rev-vdW-DF2 predicts that CHNH2 adsorbed on Si-terminated PtSi(011) (axes b < a < c) has an adsorbate net charge from Bader charge analysis of -0.31 e, an adsorption-induced work function shift Δφ for a surface area of 1.58 nm² per adsorbate of -0.71 eV and a harmonic ν_max of the adsorbate of 3500 cm⁻¹.
r2SCAN+rVV10 gives 2-butyne adsorbed on hydroxylated α-Al2O3(0001), with 15.3 bridging OH per nm² (coverage 0.73 per nm², intact) a Q_Bader(adsorbate), net of 0.02 e and an adsorbate-induced shift of the vacuum level of 0.01 eV.
rev-vdW-DF2 gives O2 adsorbed on Si-terminated tetragonal MoSi2(112) precovered with 12.1 O per nm² (1.24 nm² cell) (remark: the surface itself rearranges; it may split as it lands; the layer has a lower arrangement that the search missed; may include a further rebuilding of the surface) an adsorbate net charge from Bader charge analysis of -1.60 e, a ΔΦ (after minus before adsorption) of 0.49 eV and a harmonic ν_max of the adsorbate of 846 cm⁻¹.
r2SCAN+rVV10 gives SiH₂Cl₂ on the 2×1 Si(100) surface, each dimer half OH- and half H-terminated, with the OH ends all on one side of the row (coverage 0.85 per nm², intact) a Q_Bader(adsorbate), net of 0.00 e and an adsorbate-induced shift of the vacuum level of 0.30 eV.
r2SCAN+rVV10 gives iPrOH adsorbed on chlorinated monoclinic HfO2(-111), with 2.3 terminal Cl and 6.9 bridging Cl per nm² (coverage 0.76 per nm², intact) a Q_Bader(adsorbate), net of 0.04 e and an adsorbate-induced shift of the vacuum level of -0.68 eV.
rev-vdW-DF2 predicts that AlH3(N(CH3)3) adsorbed on Ir(111) precovered with 11.6 Al per nm² (1.03 nm² cell) (remark: the surface itself rearranges; an adsorbed state may be short-lived; the search may have missed a lower arrangement of the layer) has an adsorbate net charge from Bader charge analysis of -0.86 e, a ΔΦ (after minus before adsorption) of -1.54 eV and a harmonic ν_max of the adsorbate of 3044 cm⁻¹.
r2SCAN+rVV10 predicts that H₂O on NH₂/OH/NH-terminated amorphous Si₂N₂O (1.7/3.4/3.4 groups per nm²) (coverage 0.85 per nm², intact) (remark: one small patch, and a learned potential made the glass; the surface is metastable, as it has a lower form) has a Q_Bader(adsorbate), net of 0.01 e and an adsorbate-induced shift of the vacuum level of 0.25 eV.
rev-vdW-DF2 predicts that the AlF₂ adsorbate on Mo(321) has an adsorbate net charge from Bader charge analysis of -0.13 e, an adsorption-induced work function shift Δφ for a surface area of 1.11 nm² per adsorbate of 0.52 eV and a harmonic ν_max of the adsorbate of 749 cm⁻¹.
r2SCAN+rVV10 predicts that RuCpEt(CO)2 adsorbed on bare Cu(111) (coverage 1.14 per nm², intact) has a Q_Bader(adsorbate), net of -0.05 e and a change in surface work function due to the adsorbate of -0.72 eV.
rev-vdW-DF2 gives CH₃CHCH on the Si-terminated IrSi(011) surface (axes b < a < c) an adsorbate net charge from Bader charge analysis of -1.27 e, an adsorption-induced work function shift Δφ for a surface area of 1.57 nm² per adsorbate of -0.17 eV and a harmonic ν_max of the adsorbate of 3001 cm⁻¹.
rev-vdW-DF2 predicts that CH₂CNCH₂ adspecies on the Si termination of NiSi₂(111) has an adsorbate net charge from Bader charge analysis of -1.29 e, an adsorption-induced work function shift Δφ for a surface area of 1.15 nm² per adsorbate of -0.07 eV and a harmonic ν_max of the adsorbate of 3008 cm⁻¹.
r2SCAN+rVV10 predicts that ethylenediamine adsorbed on α-cristobalite SiO2(101) with 4.9 single silanols per nm² (coverage 0.61 per nm², intact) has a Q_Bader(adsorbate), net of 0.16 e and an adsorbate-induced shift of the vacuum level of -0.82 eV.
rev-vdW-DF2 gives cyclic CH(O)CH₂CH₂CHCHCH adsorbed on the Ru(101̄1) surface an adsorbate net charge from Bader charge analysis of -0.76 e, an adsorption-induced work function shift Δφ for a surface area of 0.93 nm² per adsorbate of -1.02 eV and a harmonic ν_max of the adsorbate of 3018 cm⁻¹.
rev-vdW-DF2 predicts that the CH₂C(O)CHCCHC adsorbate on Rh(111) has an adsorbate net charge from Bader charge analysis of -0.91 e, an adsorption-induced work function shift Δφ for a surface area of 1.01 nm² per adsorbate of -0.52 eV and a harmonic ν_max of the adsorbate of 3069 cm⁻¹.
r2SCAN+rVV10 gives MoCl₅ on C(100)-(2×1):H with one H per dimer carbon (coverage 0.99 per nm², intact) (remark: the gap nearly closes, so it's sensitive to the cell and method) a Q_Bader(adsorbate), net of -0.33 e, an adsorbate-induced shift of the vacuum level of 1.14 eV and an unsigned net spin moment of the adsorbate by Hirshfeld population analysis of 1.35 Bohr magnetons.
rev-vdW-DF2 gives NH adsorbed on the N termination of epsilon-TaN(101̄1) an adsorbate net charge from Bader charge analysis of -1.07 e, an adsorption-induced work function shift Δφ for a surface area of 1.12 nm² per adsorbate of -0.18 eV and a harmonic ν_max of the adsorbate of 3360 cm⁻¹.
r2SCAN+rVV10 predicts that EtSH adsorbed on Si0.5Ge0.5(100), with OH on each dimer's Si and H on its Ge, on alternate sides of the row (coverage 0.82 per nm², intact) (remark: one random arrangement of the alloy) has a Q_Bader(adsorbate), net of 0.06 e and an adsorbate-induced shift of the vacuum level of -0.21 eV.
rev-vdW-DF2 gives Ti(cyclo[CCHCHCHCH])(CH3)2Cp adsorbed on Si-terminated C49-TiSi2(021) (axes a < c < b) an adsorbate net charge from Bader charge analysis of -0.76 e, an adsorption-induced work function shift Δφ for a surface area of 1.9 nm² per adsorbate of -0.40 eV and a harmonic ν_max of the adsorbate of 3157 cm⁻¹.
r2SCAN+rVV10 predicts that AlCl3 adsorbed on bare NiAl(110) (coverage 1.08 per nm², intact) has a Q_Bader(adsorbate), net of -0.25 e and a change in surface work function due to the adsorbate of 0.56 eV.
rev-vdW-DF2 predicts that the Ni(C₂H₅)Cl adsorbate on Ni(111) has an adsorbate net charge from Bader charge analysis of -0.33 e, an adsorption-induced work function shift Δφ for a surface area of 0.85 nm² per adsorbate of -0.51 eV and a harmonic ν_max of the adsorbate of 2978 cm⁻¹.
r2SCAN+rVV10 predicts that TiCl₄ on GaAs(110) with OH on all top Ga sites and H on all top As sites, one per site (coverage 0.74 per nm², intact) (remark: the surface is metastable, as it has a lower form; at best metastable, as a reacted form is lower in r2SCAN+rVV10) has a Q_Bader(adsorbate), net of -0.13 e and an adsorbate-induced shift of the vacuum level of 0.71 eV.
r2SCAN+rVV10 predicts that AlMe2(OiPr) adsorbed on bare Co(0001) (coverage 0.68 per nm², intact) (remark: at best metastable, as a reacted form is lower in r2SCAN+rVV10) has a Q_Bader(adsorbate), net of 0.06 e, a change in surface work function due to the adsorbate of -0.63 eV and an unsigned net spin moment of the adsorbate by Hirshfeld population analysis of 0.00 Bohr magnetons.
r2SCAN+rVV10 gives SiCl₄ on the hydroxylated (0001) surface of hexagonal La₂O₃ carrying 10.0 OH groups per nm² (coverage 0.83 per nm², intact) (remark: one of several forms of this termination; the surface is metastable, as it has a lower form; at best metastable, as a reacted form is lower in r2SCAN+rVV10; a bond of the surface opens) a Q_Bader(adsorbate), net of -0.05 e and an adsorbate-induced shift of the vacuum level of 1.24 eV.
r2SCAN+rVV10 predicts that CO₂ precursor or reactant on a fluorinated monoclinic ZrO₂(1̄11) surface with 18.0 fluorine atoms per nm² (coverage 0.75 per nm², intact) (remark: the surface is metastable, as it has a lower form) has a Q_Bader(adsorbate), net of 0.02 e and an adsorbate-induced shift of the vacuum level of -0.24 eV.